At the r2SCAN+rVV10, against HSE06's band edges level, Ag on Cd's site in Mg2CdTeSe2 in Cmc21 shows an acceptor ionisation energy (E<sub>A</sub> − E<sub>V</sub>) of 1.15 eV, a classical carrier capture barrier ΔE<sub>b</sub> of 1.53 eV and an acceptor PL peak energy of 1.36 eV.
According to r²SCAN, a (110)-oriented tetragonal Sc<sub>4</sub>Ir<sub>3</sub>Hg<sub>2</sub> surface in I4/mmm, #139 has an E<sub>ad</sub> (intact H<sub>2</sub>, r2SCAN) of -0.17 eV.
At the r²SCAN level, hexagonal Co<sub>5</sub>Ni in P-62m, #189 shows a compression modulus of 229 GPa.
At the r2SCAN+rVV10 level, orthorhombic Pb<sub>7</sub>Hf<sub>3</sub>O<sub>20</sub> in Cmmm, #65 shows an average volume per atom of 13.5 A^3/atom.
In experiments on AlSb (F-43m), the formation enthalpy is -50.4 kJ/mol (298 K). According to r²SCAN, hexagonal AlSb in P6<sub>3</sub>mc, #186 has a ΔE<sub>f</sub> of -0.27 eV per atom.
At the HSE06 level, monoclinic YZr<sub>2</sub>VO<sub>8</sub> in P2/c, #13 shows a calculated direct gap E<sub>g</sub>^dir of 4.14 eV.
At the r²SCAN level, tetragonal CsScO<sub>2</sub> in I-42d, #122 shows an average volume per atom of 20.7 A^3/atom.
According to r²SCAN, a Va<sub>Ga</sub><sup>0</sup> center in monoclinic Rb<sub>4</sub>Li<sub>4</sub>Cu<sub>2</sub>Ga<sub>2</sub>Se<sub>5</sub>S<sub>3</sub> in C2, #5 (Ga-rich) has an E<sub>f</sub> of 2.53 eV.
According to HSE06, monoclinic Ba<sub>3</sub>Sr<sub>9</sub>Bi<sub>4</sub>I<sub>6</sub>Br<sub>6</sub> in C2, #5 has an average volume per atom of 43.9 A^3/atom.
At the r²SCAN level, cubic Sr<sub>2</sub>Ru<sub>2</sub>O<sub>7</sub> in Fd-3m, #227 shows a net magnetization of 0.02 μ_B/atom.
At the HSE06+D3 level, rhombohedral TeS<sub>2</sub> in R-3m, #166 shows a ΔE<sub>f</sub> of 0.14 eV per atom.
According to r²SCAN, a (20-1)-oriented monoclinic GdIn<sub>6</sub>GaSe<sub>20</sub> surface in P2<sub>1</sub>, #4 has an ionization potential of 5.64 eV.